First-principles data

GGA-PBEsol predicts that MoRu$_{2}$Al(110) surface in #123 (film thickness 6.3 Å) has a calculated bandgap energy of 0.00 eV.

LDA gives BaAl$_{2}$O$_{4}$ in #5 a heat of formation of -3.51 eV per atom. Experimentally, BaAl2O4 (P63) has a formation enthalpy of -2327.6 kJ/mol (298 K).

PET-OMAD-S (machine-learned potential) gives PtAg$_{5}$ in #6 an average volume per atom of 16.3 Å^3/atom.

MS0 predicts that a neutral Ar interstitial in Cu2SiSe3 in Imm2 (30-atom cell, from the pure elements) (remark: doubtful: it includes the strain energy of another functional's geometry) has a formation energy of 4.02 eV.